Simulation summary

LAK gives the (100) surface of GaAlSb2 [Pmn21] (17.3 Å film) a VBM depth below vacuum of 4.8 eV.